Simulation summary

* Cu2GaAl2 (P3m1), at 4 GPa: GGA-PBEsol relative volume change -3.393 %
* HfSSe (P3m1), +4.5% shear strain between [1-100] and [0001]: PBE+D3(BJ) (remark: without LO-TO splitting) ω_max(Γ) 305 1/cm
* Li3Pb (Fm-3m): GGA-PBEsol ΔEf -0.35 eV/atom
* InAl2As2Sb (Cm): WC theoretical band gap Eg 0.51 eV
* WMoCuAl5 (P4/mmm), +1.6% biaxial strain in the (001) plane: GGA-PBE (remark: doubtful) electronic DOS in a window of about ±0.2 eV centered on the Fermi energy 0.138 states/eV per atom, average in-plane normal stress (+ tensile, − compressive) 5.321 GPa
* Ga3N2As (I-4m2): revPBE electronic DOS in a window of about ±0.2 eV centered on the Fermi energy 0.097 states/eV per atom
* SrPbSiGeO6 (Pmmm): GGA-PBEsol largest O–ligand distance in the first coordination shell 1.930 Å
* ordered PbSe0.25Te0.75 (R-3m), -3% uniaxial strain along [11-20]: rev-vdW-DF2 average volume per atom 33.9 Å³/atom